Simulation summary

When BaCuPS4 in #82 is calculated with r2SCAN+SOC, the m_e* is 1.65 m_0.
When an ultrathin sheet of sodium hexachlorozirconate (Na2ZrCl6) in #148 (1 layer) is calculated with rVV10 (remark: doubtful), the m_e* is 2.47 m_0.
When AgBSe2 in I-42d is calculated with vdW-DF-C09, the m_e* is 0.15 m_0.
When a sheet of Ga3SeS2 in Cm (1 layer) is calculated with rVV10, the m_e* is 0.18 m_0.